BrCuLaO7Ta2 in P4/mmm, no. 123; DFT (r2SCAN); enthalpy of formation: -2.8 eV/atom